Calculated properties

r²SCAN predicts that Hf2TaSi2 (P4/mbm) has a density of 11.54 g/cm^3, a cohesive energy per atom of 6.84 eV per atom and a D(EF) of 0.312 per eV per atom.

r²SCAN predicts that ordered AlAs0.25P0.75 (P63mc) has a density of 2.71 g/cm^3, a decomposition energy ΔEd (compound minus competing phases) of 9 meV/atom and a cohesive energy per atom of 4.13 eV per atom.

r²SCAN+U gives Eu3FeO6 (Cmc21) a density of 7.14 g/cm^3 and a decomposition energy ΔEd (compound minus competing phases) of 2 meV/atom.

r²SCAN predicts that Ni4O7 (P3m1) has a density of 4.86 g/cm^3, a decomposition energy ΔEd (compound minus competing phases) of 186 meV/atom and a cohesive energy per atom of 4.29 eV per atom.

r²SCAN predicts that Sc6Ta2C7 (Fm-3m) has a density of 6.19 g/cm^3, a decomposition energy ΔEd (compound minus competing phases) of 42 meV/atom, a cohesive energy per atom of 6.91 eV per atom and a D(EF) of 0.26 per eV per atom.

HSE06+D3 predicts that InSn3 (I-42d) has a density of 7.59 g/cm^3 and a decomposition energy ΔEd (compound minus competing phases) of 6 meV/atom.

r²SCAN gives Hf2PdN (P4/nmm) a density of 13.27 g/cm^3, a decomposition energy ΔEd (compound minus competing phases) of 79 meV/atom, a cohesive energy per atom of 6.65 eV per atom and a D(EF) of 0.35 per eV per atom.

r²SCAN gives MgNi2P2 (I4/mmm) a density of 5.16 g/cm^3, a decomposition energy ΔEd (compound minus competing phases) of 22 meV/atom, a cohesive energy per atom of 4.15 eV per atom and a D(EF) of 0.41 per eV per atom.

r²SCAN predicts that Hf3N4 (P21/m) has a density of 10.34 g/cm^3, a decomposition energy ΔEd (compound minus competing phases) of 70 meV/atom and a cohesive energy per atom of 7.27 eV per atom. In experiments on Hf3N4 (cubic (c-Hf3N4), I-43d), the density is 13.06 g/cm³.

r²SCAN predicts that PbIn2O4 (Fd-3m) has a density of 7.80 g/cm^3, a decomposition energy ΔEd (compound minus competing phases) of 56 meV/atom and a cohesive energy per atom of 4.33 eV per atom.

optB86b-vdW gives CsTi2Ta2Ru7Sb6 (I-4m2) a density of 9.05 g/cm^3, a decomposition energy ΔEd (compound minus competing phases) of 117 meV/atom and a D(EF) of 0.52 per eV per atom.

r²SCAN predicts that Fe3GaB (C2/m) has a density of 7.47 g/cm^3, a decomposition energy ΔEd (compound minus competing phases) of 84 meV/atom, a cohesive energy per atom of 4.71 eV per atom and a D(EF) of 0.37 per eV per atom.

r²SCAN+rVV10 predicts that CsLuZn2Te4 (P-3m1) has a density of 6.00 g/cm^3, a decomposition energy ΔEd (compound minus competing phases) of 66 meV/atom and a cohesive energy per atom of 3.35 eV per atom.

r²SCAN+rVV10 predicts that CsBa6HfRu4O18 (P3m1) has a density of 6.63 g/cm^3, a decomposition energy ΔEd (compound minus competing phases) of 0 meV/atom and a cohesive energy per atom of 5.69 eV per atom.

r²SCAN predicts that NiZr8As4Te8 (R-3m) has a density of 6.69 g/cm^3, a decomposition energy ΔEd (compound minus competing phases) of 38 meV/atom, a cohesive energy per atom of 4.90 eV per atom and a D(EF) of 0.44 per eV per atom.

r²SCAN predicts that CsTa5W2Si14N28 (Pm) has a density of 5.36 g/cm^3, a decomposition energy ΔEd (compound minus competing phases) of 40 meV/atom and a cohesive energy per atom of 6.31 eV per atom.

r²SCAN gives Ti6PdAu (P4/mmm) a density of 7.40 g/cm^3, a decomposition energy ΔEd (compound minus competing phases) of 92 meV/atom, a cohesive energy per atom of 4.73 eV per atom and a D(EF) of 0.89 per eV per atom.

r²SCAN predicts that Nb3MoN6 (P21/m) has a density of 7.74 g/cm^3, a cohesive energy per atom of 6.35 eV per atom and a D(EF) of 0.116 per eV per atom.

r²SCAN predicts that antifluorite rubidium oxide has a density of 4.04 g/cm^3, a decomposition energy ΔEd (compound minus competing phases) of -129 meV/atom and a cohesive energy per atom of 2.50 eV per atom. Measurements on it find a density of 4 g/cm³ (cubic, 298 K) and a cohesive energy of 2.58 eV per atom (heats of formation).

r²SCAN gives Pt6B (C2/c) a density of 19.50 g/cm^3, a decomposition energy ΔEd (compound minus competing phases) of 40 meV/atom, a cohesive energy per atom of 5.85 eV per atom and a D(EF) of 0.96 per eV per atom.

HSE06 predicts that MgNi7Sn4O16 (R-3m) has a density of 6.22 g/cm^3 and a decomposition energy ΔEd (compound minus competing phases) of 51 meV/atom.

r²SCAN gives IrBH (Pmmm) a density of 10.92 g/cm^3, a cohesive energy per atom of 5.12 eV per atom and a D(EF) of 0.179 per eV per atom.

r²SCAN gives Cu2FeS3 (Cc) a density of 4.34 g/cm^3, a decomposition energy ΔEd (compound minus competing phases) of 18 meV/atom, a cohesive energy per atom of 3.99 eV per atom and a D(EF) of 0.53 per eV per atom.

r²SCAN+rVV10 gives TlInP2 (P-4m2) a density of 6.01 g/cm^3, a decomposition energy ΔEd (compound minus competing phases) of 108 meV/atom and a cohesive energy per atom of 3.11 eV per atom.